Computed values

DFT (PBEsol) gives V5NiGe4 (Pm, no. 6) an average nearest-neighbor distance at the 11-coordinate V site of 2.620 Å.